Crystal, Symmetry, System, Functional, Remark, Formation energy [eV]
TaSiCSn, Pmm2, "neutral antisite Si on the C sublattice (SiC), pure-element reservoirs, 32-atom supercell", PET-OMAD-S (machine-learned potential), -, -4.1
BiSeCl, Pnma, "neutral Se vacancy (VSe), pure-element reservoirs, 24-atom supercell", r²SCAN, doubtful: it includes the strain energy of another functional's geometry, 1.5
Mg2ZnPAs, P3m1, "neutral antisite As on the Zn sublattice (AsZn), pure-element reservoirs, 30-atom supercell", GGA-PBE, -, 2.1
ordered PbS0.5Se0.5, R-3m, "neutral Pb vacancy (VPb), pure-element reservoirs, 28-atom supercell", optB88-vdW, doubtful, 2.8
titanium hydride (TiH), Fm-3m, "neutral H self-interstitial (H_{i}), 54-atom host supercell, H-rich regime", PET-OMat-S (machine-learned potential), -, -0.2
ordered Sn0.5Ge0.5, R-3m, "neutral Ge vacancy (VGe), 28-atom host supercell, Sn-rich regime", revPBE, doubtful: it includes the strain energy of another functional's geometry, 1.4
Cd3SSeTe, P3m1, "neutral Se vacancy (VSe), 24-atom supercell, -1.5% in-plane biaxial strain, (0001)-oriented in the ordered crystal's frame, pure-element reservoirs", r2SCAN+D4, doubtful: it includes the strain energy of another functional's geometry, 2.8
GeSi6, Cm, "neutral antisite Si on the Ge sublattice (SiGe) (site 2 of 2), 42-atom host supercell, Si-rich regime", PET-OMat-S (machine-learned potential), -, 0.0
SiSn, P1, "neutral Sn vacancy (site 3 of 4), 32-atom cell, Si-rich", GGA-PBE, doubtful: it includes the strain energy of another functional's geometry, 0.3
tungsten titanium molybdenum telluride (WTiMo2Te8), Cm, "neutral W self-interstitial (W_{i}), pure-element reservoirs, 24-atom supercell", rVV10, -, 1.8
ordered AgIn0.5Ga0.5S2, I-4, "neutral In vacancy (VIn), pure-element reservoirs, 32-atom supercell", GGA-PBE, -, 4.0
Mn-Cu-Al compound MnCuAl4, I422, "neutral antisite Al on the Cu sublattice (AlCu), pure-element reservoirs, 24-atom supercell", DFT-LDA, doubtful: it includes the strain energy of another functional's geometry, 1.1
hafnium zirconium nitride (Hf5ZrN6), P31m, "neutral Hf vacancy (VHf) (site 2 of 2), pure-element reservoirs, 36-atom supercell", GGA-PBE, -, 3.5
Bi2Sb2SeTe5, -, "neutral Te-on-Bi antisite (next to 1 Se and 5 Te) in a sheet, 20-atom cell, from the pure elements", GGA-PBEsol, -, 1.1
zinc selenide (ZnSe), I-4m2, "neutral Zn vacancy (VZn), biaxially strained by -1% in the (001) plane, supercell of 32 atoms, selenium-rich", SevenNet-0 (machine-learned potential), -, 0.9
titanium platinum palladium silicide (TiPtPd2Si4), Pm, "neutral antisite Si on the Pt sublattice (SiPt), pure-element reservoirs, 32-atom supercell", DFT-LDA, -, 2.4